{"compound": "ScVCu4Ga2", "space_group": "P4/mmm, tetragonal", "method": "MACE-MPA-0 (machine-learned potential)", "remark": "not the ground state", "elastic constant C44 [GPa]": 69.21, "Poisson's ratio (Hill average)": 0.348, "longitudinal speed of sound in a polycrystal [km/s]": 4.577, "transverse speed of sound in a polycrystal [km/s]": 2.207, "elastic Debye temperature [K]": 305.6}
{"compound": "LaCmBr3Cl3", "space_group": "P-6", "system": "-3% uniaxial strain along [11-20]", "method": "r²SCAN50", "magnetic moment [μB/atom]": 0.9}
{"compound": "Sr2RhZn", "space_group": "P21/m", "method": "r2SCAN", "formation energy [eV/atom]": -0.3}
{"compound": "Ba2MgAgAl4", "space_group": "C2/m, monoclinic", "system": "+0.8% uniaxial strain parallel to [010]", "method": "r2SCAN", "remark": "doubtful: the k-mesh, or the interpolation on it, may be too coarse", "shortest distance from Ag to its first shell of neighbours [Å]": 2.652, "longest distance from Ag to its first shell of neighbours [Å]": 2.680}
{"compound": "Nb2MoTe6", "space_group": "C2/m, monoclinic", "method": "TM", "remark": "doubtful: it includes the strain energy of another functional's geometry", "formation energy [eV/atom]": -0.4}
{"compound": "W3Mo2Ru3", "space_group": "Pm", "method": "M06-SX", "density of states within about 0.2 eV of the Fermi level [states/eV per atom]": 0.516}
{"compound": "HfPdNiAl", "space_group": "F-43m, cubic", "system": "lattice fixed to that of HfPdAuAl", "method": "MACE-MPA-0 (machine-learned potential)", "elastic constant C11 [GPa]": 106.2, "elastic constant C12 [GPa]": 81.98, "elastic constant C44 [GPa]": -518.3}
{"compound": "HgZn3S2Se2", "space_group": "Pmm2, orthorhombic", "method": "HSE12s", "volume [Å³/atom]": 23}
{"compound": "La2Pt4InSi3", "space_group": "P-4m2", "system": "-1% biaxial strain in the (001) plane", "method": "r2SCAN", "lattice constant a [Å]": 4.291, "lattice constant c [Å]": 10.41, "density [g/cm³]": 10.89, "mean distance to the nearest neighbour [Å]": 2.632, "shortest distance from In to its first shell of neighbours [Å]": 2.644, "longest distance from In to its first shell of neighbours [Å]": 2.644}
{"compound": "RbSc5Te8", "space_group": "C2/m, monoclinic", "method": "r²SCAN0", "calculated smallest direct gap [eV]": 2.179}
{"compound": "CaMn2P2", "space_group": "I4/mmm, tetragonal", "system": "↑↓↑↓ spin stacking of (110) planes", "method": "PBEsol", "volume [Å³/atom]": 14}
{"compound": "Pb4CdSnS6", "space_group": "P2/m, monoclinic", "method": "HSE06", "calculated band gap [eV]": 0.4}
{"compound": "Ti5C4", "space_group": "I4/m, tetragonal", "system": "lattice fixed to that of Ti5N4", "method": "r2SCAN", "density of states within about 0.2 eV of the Fermi level [states/eV per atom]": 0.263}
{"compound": "USn", "space_group": "R-3m, rhombohedral", "method": "PBEsol+SOC", "calculated band gap [eV]": 0.0}
{"compound": "CaNbO2", "space_group": "R-3m, rhombohedral", "method": "PET-OMat-S (machine-learned potential)", "elastic Debye temperature [K]": 572.2}
{"compound": "YIrGe2", "space_group": "Cmcm, orthorhombic", "system": "under 9 GPa", "method": "r²SCAN+SOC", "density of states within about 0.2 eV of the Fermi level [states/eV per atom]": 0.374}
{"compound": "Au3Sn", "space_group": "Fm-3m", "method": "r2SCAN", "formation energy [eV/atom]": 0.0}
{"compound": "CS14", "space_group": "R-3m, rhombohedral", "method": "LDA", "lowest optical phonon at the zone centre (negative if imaginary) [cm⁻¹]": 46.27}
{"compound": "YCuF6", "space_group": "R-3, rhombohedral", "method": "HSE06", "remark": "doubtful: it relaxed to a cell whose proportions differ from the given one's by over 8%", "hole mass (harmonic mean over directions) [m_e]": 1.962, "largest spin moment on one atom [μB]": 1.274}
{"compound": "MnCuNi2Al4", "space_group": "P4/mmm, tetragonal", "method": "HISS", "magnetic moment [μB/atom]": 0.4}
{"compound": "NbMoIr2Co4", "space_group": "Amm2, orthorhombic", "method": "r2SCAN", "magnetic moment [μB/atom]": 0.4}
{"compound": "La2YBiTe2", "space_group": "Imm2", "system": "+1.2% uniaxial strain along [001]", "method": "r2SCAN", "volume [Å³/atom]": 34}
{"compound": "Al2Ga2S5Se", "space_group": "C2", "system": "+1.5% biaxial strain in the (001) plane, other dimensions held", "method": "HSE06", "electron effective mass [m_e]": 0.14}
{"compound": "Sc2TaPO8", "space_group": "Cmmm", "system": "at 6 GPa", "method": "HSE06", "calculated band gap [eV]": 3.1}